First-principles data

Q: What does DFT (PBE) give for the silicon-III(110) surface (9.4-Å-thick slab passivated with hydrogen)?
A: The surface energy referenced to the bulk and molecular H₂ is 0.106 J m-2.

Q: What does RPBE give for the orthorhombic ordered Sn₀.₂₅Si₀.₇₅(100) surface (Pmma) (5.9-Å-thick slab passivated with hydrogen) (remark: doubtful: it includes the strain energy of another functional's geometry)?
A: The surface energy referenced to the bulk and molecular H₂ is 0.096 J m-2.

Q: What does DFT (PBE) give for the zinc blende Si₀.₅Ge₀.₅(110) surface (F4̄3m) (3.9-Å-thick slab passivated with hydrogen) (remark: doubtful: it includes the strain energy of another functional's geometry)?
A: The surface energy referenced to the bulk and molecular H₂ is 0.226 J m-2.

Task: estimate the RPBE result for the tetragonal ordered Sn₀.₂₅Si₀.₂₅Ge₀.₅(110) surface (I4̄2d) (8.4-Å-thick slab passivated with hydrogen) (remark: doubtful: it includes the strain energy of another functional's geometry).
Answer: surface energy referenced to the bulk and molecular H₂ 0.331 J m-2

Q: What does PBE+D3(BJ) give for the trigonal ordered Ge₀.₇₅Sn₀.₂₅(101̄0) surface (P3̄m1) (3.6-Å-thick slab passivated with hydrogen) (remark: doubtful: it includes the strain energy of another functional's geometry)?
A: The surface energy referenced to the bulk and molecular H₂ is 0.451 J m-2.

Q: What does r2SCAN meta-GGA give for the trigonal SnSi₂Ge₃(112̄0) surface (P3m1) (6.1-Å-thick slab passivated with hydrogen) (remark: doubtful: it includes the strain energy of another functional's geometry)?
A: The surface energy referenced to the bulk and molecular H₂ is 0.210 J m-2.

Q: What does DFT (PBE) give for the rhombohedral ordered Sn₀.₅Ge₀.₅(0001) surface (R3̄m) (21.2-Å-thick slab passivated with hydrogen) (remark: doubtful: it includes the strain energy of another functional's geometry)?
A: The surface energy referenced to the bulk and molecular H₂ is 0.354 J m-2.

Q: What does DFT (PBE) give for the (11-20) surface of SiGe3 (R3m) (8.0 Å film, hydrogen-capped)?
A: The surface energy referenced to the bulk and molecular H₂ is 0.293 J m-2.

Task: estimate the DFT-LDA result for the orthorhombic GeSi₅(010) surface (Imm2) (11.6-Å-thick slab passivated with hydrogen) (remark: doubtful: it includes the strain energy of another functional's geometry).
Answer: surface energy referenced to the bulk and molecular H₂ 0.116 J m-2

Q: What does PET-OMAD-S (machine-learned potential) give for the wurtzite silicon carbide(101̄0) surface (5.3-Å-thick slab passivated with hydrogen)?
A: The surface energy referenced to the bulk and molecular H₂ is -0.023 J m-2.

Task: estimate the PET-OMAD-S (machine-learned potential) result for the trigonal ordered Si₀.₅Ge₀.₂₅Sn₀.₂₅(112̄0) surface (P3m1) (6.1-Å-thick slab passivated with hydrogen).
Answer: surface energy referenced to the bulk and molecular H₂ 0.209 J m-2

Task: estimate the DFT (PBEsol) result for the (111) surface of diamond-cubic Ge (Fd-3m) (13.3 Å film, hydrogen-capped) (remark: doubtful: it includes the strain energy of another functional's geometry).
Answer: surface energy referenced to the bulk and molecular H₂ 0.278 J m-2

Q: What does PW91 give for the wurtzite tin carbide(101̄0) surface (9.2-Å-thick slab passivated with hydrogen) (remark: doubtful: it includes the strain energy of another functional's geometry)?
A: The surface energy referenced to the bulk and molecular H₂ is -0.307 J m-2.

Task: estimate the PBE+D3(BJ) result for the (101̄0) surface plane of hexagonal diamond (carbon) (4.3-Å-thick slab passivated with hydrogen).
Answer: surface energy referenced to the bulk and molecular H₂ -0.480 J m-2

Task: estimate the DFT (PBE) result for the monoclinic Sn₂SiGe₃(010) surface (Cm) (4.2-Å-thick slab passivated with hydrogen) (remark: doubtful: it includes the strain energy of another functional's geometry).
Answer: surface energy referenced to the bulk and molecular H₂ 0.325 J m-2

Task: estimate the PET-OMat-S (machine-learned potential) result for the (100) surface of Ge2Si3 (C2/m) (5.7 Å film, hydrogen-capped).
Answer: surface energy referenced to the bulk and molecular H₂ 0.219 J m-2